Computed values

PrMg2Ni8Pd(11-20) surface (space group No. 166); r2SCAN meta-GGA; surface energy per unit area: 1.80 J m-2